Computed values

Crystal	Symmetry	Case	Method	Remark	Result
W	Pm-3n	dissolved Zn	PBEsol on r²SCAN geometries	the same calculation in r2SCAN missed its lab check	equilibrium activation enthalpy of interstitial diffusion, with its most stable site as the zero of energy 6.01 eV
MoSi2	I4/mmm	dissolved Re, rich limits set by the pure elements or spontaneous vacancies, ignoring other compounds	r2SCAN	not checked against measurements; may not be converged with the cell's size; this route is in doubt	equilibrium activation energy for diffusion by the interstitial mechanism, relative to its most stable site (Mo-rich limit) 8.73 eV; equilibrium activation energy for diffusion by the interstitial mechanism, relative to its most stable site (Si-rich limit) 10.14 eV
niobium subnitride (Nb2N)	P-31m, trigonal	Sb solute, rich limits set by the pure elements or spontaneous vacancies, ignoring other compounds	r2SCAN	not checked against measurements; a lower, disordered structure isn't counted; this route is in doubt	equilibrium activation energy for diffusion by the interstitial mechanism, relative to its most stable site (Nb-rich limit) 5.03 eV; equilibrium activation energy for diffusion by the interstitial mechanism, relative to its most stable site (N-rich limit) 6.61 eV
Nb4N3	I4/mmm, tetragonal	Pd solute, rich limits set by the pure elements or spontaneous vacancies, ignoring other compounds	PBEsol on r²SCAN geometries	not checked against measurements	equilibrium activation energy for diffusion by the interstitial mechanism, relative to its most stable site (Nb-rich limit) 4.41 eV; equilibrium activation energy for diffusion by the interstitial mechanism, relative to its most stable site (N-rich limit) 6.44 eV
niobium(IV) carbide (NbC)	Fm-3m, cubic	In solute, rich limits set by the pure elements or spontaneous vacancies, ignoring other compounds	r2SCAN	not checked against measurements; this route is in doubt	equilibrium activation energy for diffusion by the interstitial mechanism, relative to its most stable site (Nb-rich limit) 10.80 eV; equilibrium activation energy for diffusion by the interstitial mechanism, relative to its most stable site (C-rich limit) 10.87 eV
Ta4N5	I4/m	dissolved Au, rich limits set by the pure elements or spontaneous vacancies, ignoring other compounds	optB86b-vdW on r²SCAN geometries	not checked against measurements; a lower, disordered structure isn't counted; this route is in doubt	equilibrium activation energy for diffusion by the interstitial mechanism, relative to its most stable site (Ta-rich limit) 7.14 eV; equilibrium activation energy for diffusion by the interstitial mechanism, relative to its most stable site (N-rich limit) 6.08 eV
titanium disilicide (TiSi2)	Cmcm, orthorhombic	Be solute, rich limits set by the pure elements or spontaneous vacancies, ignoring other compounds	PBEsol on r²SCAN geometries	not checked against measurements	equilibrium activation energy for diffusion by the interstitial mechanism, relative to its most stable site (Ti-rich limit) 4.93 eV; equilibrium activation energy for diffusion by the interstitial mechanism, relative to its most stable site (Si-rich limit) 3.92 eV
Ni3Si	Pm-3m	dissolved Ga, rich limits set by the pure elements or spontaneous vacancies, ignoring other compounds	r2SCAN	not checked against measurements	equilibrium activation energy for diffusion by the interstitial mechanism, relative to its most stable site (Ni-rich limit) 5.65 eV; equilibrium activation energy for diffusion by the interstitial mechanism, relative to its most stable site (Si-rich limit) 4.93 eV
ditantalum carbide (Ta2C)	P-3m1, trigonal	Cr solute, rich limits set by the pure elements or spontaneous vacancies, ignoring other compounds	r2SCAN	not checked against measurements	equilibrium activation energy for diffusion by the interstitial mechanism, relative to its most stable site (Ta-rich limit) 6.70 eV; equilibrium activation energy for diffusion by the interstitial mechanism, relative to its most stable site (C-rich limit) 7.80 eV
molybdenum hemicarbide (Mo2C)	Pbcn, orthorhombic	Ag solute, rich limits set by the pure elements or spontaneous vacancies, ignoring other compounds	PBEsol on r²SCAN geometries	not checked against measurements	equilibrium activation energy for diffusion by the interstitial mechanism, relative to its most stable site (Mo-rich limit) 4.75 eV; equilibrium activation energy for diffusion by the interstitial mechanism, relative to its most stable site (C-rich limit) 5.06 eV
nickel disilicide (NiSi2)	Fm-3m, cubic	Fe solute, rich limits set by the pure elements or spontaneous vacancies, ignoring other compounds	r2SCAN	not checked against measurements	equilibrium activation energy for diffusion by the interstitial mechanism, relative to its most stable site (Ni-rich limit) 5.23 eV; equilibrium activation energy for diffusion by the interstitial mechanism, relative to its most stable site (Si-rich limit) 5.57 eV
Zr	P63/mmc	dissolved Ir	optB86b-vdW on r²SCAN geometries	the same calculation in r2SCAN missed its lab check; this route is in doubt	equilibrium activation enthalpy of interstitial diffusion, with its most stable site as the zero of energy 1.24 eV
dinickel silicide (Ni2Si)	Pnma, orthorhombic	Sn solute, rich limits set by the pure elements or spontaneous vacancies, ignoring other compounds	RPBE on r²SCAN geometries	not checked against measurements; this route is in doubt	equilibrium activation energy for diffusion by the interstitial mechanism, relative to its most stable site (Ni-rich limit) 6.36 eV; equilibrium activation energy for diffusion by the interstitial mechanism, relative to its most stable site (Si-rich limit) 4.82 eV
tantalum metal (Ta)	Im-3m, cubic	Pd solute	PBEsol on r²SCAN geometries	the same calculation in r2SCAN missed its lab check	equilibrium activation enthalpy of interstitial diffusion, with its most stable site as the zero of energy 4.51 eV